Calculations on an atomically thin sheet of indium monotelluride with r2SCAN+D4 yield an ionization potential of 5.66 eV.
With r2SCAN+D3(BJ), we obtain for an atomically thin sheet of lead(II) iodide (parallel bilayer, I-on-I stacking) an ionization potential of 6.47 eV.
With MS2, we obtain for an atomically thin sheet of indium monosulfide (two monolayers stacked with a 180° twist, sulfur above sulfur) an ionization potential of 6.39 eV.
With PBE+D3(BJ), we obtain for an atomically thin sheet of Zn$_2$PI (parallel bilayer, I-on-I stacking) (remark: doubtful) an ionization potential of 4.44 eV.
Calculations on an atomically thin sheet of tungsten disulphide (2L, θ = 180°, S-over-hollow registry) with optB88-vdW yield an ionization potential of 5.55 eV.
With revPBE+D3, we obtain for an atomically thin sheet of tin(IV) sulfide (two monolayers stacked with a 180° twist, sulfur above sulfur) an ionization potential of 6.65 eV.
With rev-vdW-DF2, we obtain for an atomically thin sheet of lead(II) selenide (2L, θ = 180°, Pb-over-hollow registry) (remark: doubtful) an ionization potential of 6.21 eV.
With PBE+D3(BJ), we obtain for a sheet of Bi2Se2Te (two layers, parallel, Se over Te) an ionization potential of 5.50 eV.
Calculations on an atomically thin sheet of lead(II) bromide with GGA-PBEsol yield an ionization potential of 7.03 eV.
Calculations on an atomically thin sheet of ordered In$_{0.5}$Ga$_{0.5}$Se$_{0.5}$Te$_{0.5}$ (bilayer, 0° twist, Te atop In) with PBE+D3(BJ) (remark: doubtful) yield an ionization potential of 5.61 eV.
With optB88-vdW, we obtain for an atomically thin sheet of ordered In$_{0.5}$Ga$_{0.5}$O (remark: doubtful) an ionization potential of 7.69 eV.
Calculations on an atomically thin sheet of WSeTe (bilayer, 0° twist, Se atop W) with rev-vdW-DF2 (remark: doubtful) yield an ionization potential of 4.33 eV.